Calculated properties

We ran PBEsol on SrZrV2O8 (P-3m1, no. 164) (remark: without LO-TO splitting) and found that its highest phonon wavenumber at q = 0 (without LO–TO splitting) is 970 cm⁻¹.